Calculated properties

According to a mean-field microkinetic model on optB88-vdW//rev-vdW-DF2 (worse than guessing on published processes), thermal ALD of Ni on the (111) surface of Ni with alternating Ni(Me-amd)2 and Si2H6 pulses, precursor first (doses: 10 Pa for 2 s then 100 Pa for 10 s, with 5 s purges, Me-amd: N,N'-dimethylacetamidinate) (remark: this model missed its lab check; the model has no sink for the precursor's carbon, so any that stays limits growth; no growth of Ni, with solid SiC favoured; that may be false, as this functional puts deposition too far uphill) has a net areal density of Ni atoms added per cycle at 100 °C of 0.00 atoms/nm², a net areal density of Ni atoms added per cycle at 300 °C of 0.00 atoms/nm² and a net areal density of Ni atoms added per cycle at 400 °C of 0.00 atoms/nm².